[ωB97M-V/C-PCM//B3LYP-D4] Zr–O bond cleavage in the zirconium silicate cluster model Zr(OSiH3)2(OH)–OSiH3 by aqueous H2O2 with the reagent's O–O bond left intact, 3 additional explicit water molecules, 1 M etchant, pathway in which the metal first binds the incoming group (remark: this method missed its lab check; the metal has fewer neighbors than in many solids, so may react far more easily than its film; the metal may hold too few waters; ωB97M-V's barriers on metals are below measured ones; forms with a further bridge, which can be much lower, were left out): ΔG‡(25 °C, largest rise from reactants or any earlier minimum) = 54.5 kJ/mol, log10 of the reaction rate per bond in 1/s from the Eyring equation at 25 °C with 1 M etchant = 3.2
[PBE0-D3(BJ)/SMD//B3LYP-D4] the aqueous cleavage of the In-P bond of In(OH)2(H2O)-PH2 (a cluster model of InP) by water, 6 further explicit waters, in pure water, hydrolysis (remark: this method missed its lab check; the metal has fewer neighbors than in many solids, so may react far more easily than its film; the metal may hold too few waters; ωB97M-V's barriers on metals are below measured ones): ΔG‡(25 °C, largest rise from reactants or any earlier minimum) = 79.3 kJ/mol, log10 of the pseudo-first-order Eyring rate constant per bond in s⁻¹ at 25 °C in pure water = -1.1
[r2SCAN-D4/SMD//B3LYP-D4] aqueous-phase Si-O bond breaking of the silylated oxide or low-k film cluster model SiH(CH3)2-OSiH3 by H3PO4, with 3 extra water molecules treated explicitly, 1 mol L⁻¹ etchant, direct pathway involving no adduct (remark: this method missed its lab check): ΔG‡(25 °C, largest rise from reactants or any earlier minimum) = 87.1 kJ/mol, log10 of the reaction rate per bond in 1/s from the Eyring equation at 25 °C with 1 M etchant = -2.5
[ωB97M-V/C-PCM//B3LYP-D4] aqueous Si-N acid hydrolysis of Si(NH2)3-NH2 (SiN cluster model) with H3O⁺, with 4 extra explicit water molecules and 1 M etchant, via an associative route (remark: this method missed its lab check; ωB97M-V's Si-N barriers are far below those from measured etch rates): ΔG‡(25 °C, largest rise from reactants or any earlier minimum) = 36.4 kJ/mol, log10 of the reaction rate per bond in 1/s from the Eyring equation at 25 °C with 1 M etchant = 6.4
[LC-ωPBE-D3(BJ)/SMD//B3LYP-D4] H3O⁺-assisted cleavage of the Al–N bond by HF in water for the AlF2(H2O)-NHAl(OH)2(H2O) cluster model of AlN, 3 additional explicit water molecules, 1 M preassociated etchant, incoming ligand binds to the metal first (remark: this method missed its lab check; the metal has fewer neighbors than in many solids, so may react far more easily than its film; the metal may hold too few waters; ωB97M-V's barriers on metals are below measured ones; forms with a further bridge, which can be much lower, were left out): ΔG‡(25 °C, largest rise from reactants or any earlier minimum) = 53.9 kJ/mol, log10 of the per-bond transition state theory rate in s⁻¹ at 25 °C with 1 M preformed etchant complex = 3.4
[LC-ωPBE-D3(BJ)/SMD//B3LYP-D4] Ga-N bond breaking by H2O in the water-solvated Ga(OH)F(H2O)-NHGa(OH)2(H2O) cluster model of GaN, hydrolysis in pure water, 3 additional explicit water molecules (remark: this method missed its lab check; the metal has fewer neighbors than in many solids, so may react far more easily than its film; the metal may hold too few waters; ωB97M-V's barriers on metals are below measured ones; forms with a further bridge, which can be much lower, were left out): ΔG‡(25 °C, largest rise from reactants or any earlier minimum) = 60.8 kJ/mol, log10 of the pseudo-first-order Eyring rate constant per bond in s⁻¹ at 25 °C in pure water = 2.1
[r2SCAN-D4/SMD//B3LYP-D4] aqueous GaCl2(H2O)-NHGa(OH)2(H2O) + HF reaction (Ga–N cleavage, GaN cluster model), 3 additional explicit water molecules, 1 M etchant, pathway in which the metal first binds the incoming group (remark: this method missed its lab check; the metal has fewer neighbors than in many solids, so may react far more easily than its film; the metal may hold too few waters; ωB97M-V's barriers on metals are below measured ones; forms with a further bridge, which can be much lower, were left out): ΔG‡(25 °C, largest rise from reactants or any earlier minimum) = 58.2 kJ/mol, log10 of the reaction rate per bond in 1/s from the Eyring equation at 25 °C with 1 M etchant = 2.6
[ωB97M-V/SMD//B3LYP-D4] the aqueous cleavage of the Si-O bond of Si(OH)3-OH by water, 1 further explicit water, in pure water, an alternative to the lowest path found, associative path (remark: this method missed its lab check): ΔG‡(25 °C, largest rise from reactants or any earlier minimum) = 107.1 kJ/mol
[PBE0-D3(BJ)/SMD//B3LYP-D4] the aqueous cleavage of the Hf-O bond of Hf(OH)F2-OHf(OH)3 (a cluster model of HfO2) by H2O2 (keeping its O-O bond), 3 further explicit waters, etchant at 1 mol/L, a path on which the metal first binds the new group (remark: this method missed its lab check; the metal has fewer neighbors than in many solids, so may react far more easily than its film; the metal may hold too few waters; ωB97M-V's barriers on metals are below measured ones; forms with a further bridge, which can be much lower, were left out): ΔG‡(25 °C, largest rise from reactants or any earlier minimum) = 60.8 kJ/mol, log10 of the reaction rate per bond in 1/s from the Eyring equation at 25 °C with 1 M etchant = 2.1
[LC-ωPBE-D3(BJ)/SMD//B3LYP-D4] aqueous oxidation of the Si-Sb bond of SiF3-SbH2 (a cluster model of antimony-doped silicon) by peracetic acid, 3 additional explicit water molecules, 1 M etchant, stepwise oxidation (remark: this method missed its lab check): ΔG‡(25 °C, largest rise from reactants or any earlier minimum) = 60.7 kJ/mol, log10 of the reaction rate per bond in 1/s from the Eyring equation at 25 °C with 1 M etchant = 2.2
[PBE0-D3(BJ)/SMD//B3LYP-D4] aqueous cleavage of the Si-O bond of Si-OH at a corner of the cube Si8O12, whose other corners bear H (a cluster model of SiO2) by HF, with 3 extra explicit water molecules and 1 M etchant, via an associative route (remark: this method missed its lab check): ΔG‡(25 °C, largest rise from reactants or any earlier minimum) = 63.5 kJ/mol, log10 of the reaction rate per bond in 1/s from the Eyring equation at 25 °C with 1 M etchant = 1.7
[r2SCAN-D4/SMD//B3LYP-D4] aqueous Si-Br bond hydrolysis in the halogen-etched Si model cluster Si(SiH3)3-Br, extra explicit H2O: 2, medium: pure water, mechanism: associative (remark: this method missed its lab check; rough, as its top isn't a saddle): ΔG‡(25 °C, largest rise from reactants or any earlier minimum) = 26.8 kJ/mol, log10 of the pseudo-first-order Eyring rate constant per bond in s⁻¹ at 25 °C in pure water = 8.1
[DLPNO-CCSD(T)/CBS//B3LYP-D4 plus ωB97M-V/SMD solvation] aqueous cleavage of the Si-B bond of SiF3-BH3⁻ (a cluster model of boron-doped silicon) by HF, with 3 extra explicit water molecules and 1 M etchant, via an associative route (remark: this method missed its lab check): ΔG‡(25 °C, largest rise from reactants or any earlier minimum) = 123.6 kJ/mol, log10 of the reaction rate per bond in 1/s from the Eyring equation at 25 °C with 1 M etchant = -8.9
[r2SCAN-D4/SMD//B3LYP-D4] the aqueous cleavage of the Si-O bond of Si(OH)3-OSi(OH)3 (a cluster model of SiO2) by H3PO4, 6 further explicit waters, etchant at 1 mol/L, an alternative to the lowest path found, associative path (remark: this method missed its lab check): ΔG‡(25 °C, largest rise from reactants or any earlier minimum) = 73.1 kJ/mol
[LC-ωPBE-D3(BJ)/SMD//B3LYP-D4] aqueous AlCl2(H2O)-NH2 + HCl reaction (Al–N cleavage, AlN cluster model), 3 additional explicit water molecules, 1 M preassociated etchant, incoming ligand binds to the metal first (remark: this method missed its lab check; the metal has fewer neighbors than in many solids, so may react far more easily than its film; the metal may hold too few waters; ωB97M-V's barriers on metals are below measured ones): ΔG‡(25 °C, largest rise from reactants or any earlier minimum) = 85.1 kJ/mol, log10 of the per-bond transition state theory rate in s⁻¹ at 25 °C with 1 M preformed etchant complex = -2.1
[r2SCAN-D4/SMD//B3LYP-D4] the aqueous cleavage of the Si-N bond of SiF3-NHSiH3 (a cluster model of silicon nitride) by water, 6 further explicit waters, in pure water, an alternative to the lowest path found, associative path (remark: this method missed its lab check; rough, as a constrained structure stands in for a saddle; ωB97M-V's Si-N barriers are far below those from measured etch rates): ΔG‡(25 °C, largest rise from reactants or any earlier minimum) = 24.4 kJ/mol